| crystal | symmetry | system | functional | volume per atom [A^3/atom] |
|---|---|---|---|---|
| In5Cu | #123 | -1.5% isotropic strain within the (100) plane | HSE06 | 23.2 |